Calculated properties

amorphous SiO2 (low density), one HCl molecule, at one cell's lowest site, centred 3.22 Å from the nearest atom of the undisturbed glass, closest contact H to O 1.97 Å, at rest; r2SCAN+rVV10 (remark: the glass is a bond-switching model); largest harmonic wavenumber of the guest species with the host immobilized 2760 cm^-1; 2nd highest harmonic normal-mode frequency of the gas species with the glass network fixed 440 cm^-1; 3rd highest harmonic vibrational wavenumber of the guest in the rigid glass 300 cm^-1; 4th highest harmonic frequency from the guest-only partial Hessian 100 cm^-1; 5th highest harmonic frequency from the guest-only partial Hessian 60 cm^-1; 6th highest harmonic frequency from the guest-only partial Hessian 30 cm^-1
porous carbon-doped oxide (SiCOH) with a methyl-to-silicon ratio of 2:3 (Si27C18O45H54 supercell), one H2O molecule, at one cell's bottleneck, centred 1.65 Å from the nearest atom of the undisturbed glass, closest contact H to H 2.36 Å, at the transition state; r2SCAN+rVV10 (remark: the glass is a bond-switching model; a lower path may be missing); 7th highest harmonic frequency from the guest-only partial Hessian 130 cm^-1; 8th highest harmonic frequency from the guest-only partial Hessian 60 cm^-1